Computed values

According to HISS, Tl2NiCl5 (I4mm, #107) (remark: without LO-TO splitting) has a top zone-centre optical mode of 383 cm-1.

According to MACE-MPA-0 (machine-learned potential), LiScPb2O6 (R3, #146) (remark: without LO-TO splitting) has a top zone-centre optical mode of 599 cm-1.

According to HSE06, V7AlN2 (Fm-3m, #225) (remark: without LO-TO splitting) has a top zone-centre optical mode of 739 cm-1.

According to PBEsol, TaPd6Sb (P4/mmm, #123) (remark: without LO-TO splitting) has a top zone-centre optical mode of 213 cm-1.

According to PET-OMAD-S+D3(BJ) (machine-learned potential), C3H9ISn (P21/m, #11) (remark: without LO-TO splitting) has a top zone-centre optical mode of 3072 cm-1.

According to PET-OMat-S (machine-learned potential), CuCoRhF6 (P312, #149) (remark: without LO-TO splitting) has a top zone-centre optical mode of 439 cm-1.

According to MACE-MPA-0 (machine-learned potential), Ni2Cu7Sn3 (Imm2, #44) (remark: without LO-TO splitting) has a top zone-centre optical mode of 203 cm-1.

At the PET-OMat-S (machine-learned potential) level, LaYAl2 (Fm-3m, #225) (remark: without LO-TO splitting) shows a top zone-centre optical mode of 232 cm-1.

According to MACE-MPA-0+D3(BJ) (machine-learned potential), Cd2AlIn3Se8 (R-3m, #166) (remark: without LO-TO splitting) has a top zone-centre optical mode of 279 cm-1.

At the rigid-ion Morse (force field) level, Zn3Al2O6 (R3m, #160) (remark: without LO-TO splitting) shows a top zone-centre optical mode of 816 cm-1.

According to PET-OMat-S (machine-learned potential), BaCrV2O8 (P-3m1, #164) (remark: without LO-TO splitting) has a top zone-centre optical mode of 988 cm-1.

At the HSE06 level, ZrRhAs (P4/nmm, #129) (remark: without LO-TO splitting) shows a top zone-centre optical mode of 254 cm-1.

According to LDA, CaTiIrAl (F-43m, #216) (remark: without LO-TO splitting) has a top zone-centre optical mode of 329 cm-1.

According to SevenNet-l3i5 (machine-learned potential), Cd5SnS5Te (P3m1) (remark: without LO-TO splitting) has a top zone-centre optical mode of 249 cm-1.

According to MACE-MPA-0 (machine-learned potential), Co2NiGa3 (P4/mmm, #123) (remark: doubtful: it relaxed to a cell whose proportions differ from the given one's by over 8%; without LO-TO splitting) has a top zone-centre optical mode of 223 cm-1.

At the PET-OMAD-S (machine-learned potential) level, Sc6PtS2 (P-62m, #189) (remark: without LO-TO splitting) shows a top zone-centre optical mode of 293 cm-1.